Calculated properties

crystal; symmetry; method; formation energy [eV/atom]; experiment
LiClO4; Pnma; PBEsol; -0.66; formation enthalpy -381 kJ/mol (298.15 K)
LuFe2O4; R-3m; LDA; -2.17; -
rubidium titanyl arsenate; Pna21, #33; PBE0; -2.25; -
AlB2-type YB2; P6/mmm; r²SCAN; -0.63; -
Ba2BiInSe5; Cmc21, #36; revTPSS; -1.31; -
PbSiO3; P2/c; MS2; -2.17; formation enthalpy -273.83 kcal/mol (alamosite)
alpha-germanium telluride; R3m, #160; BEEF-vdW; -0.10; formation enthalpy -33.4 kJ/mol (298 K)
palladium(II) selenide; P42/mbc, #135; PBEsol; -0.33; -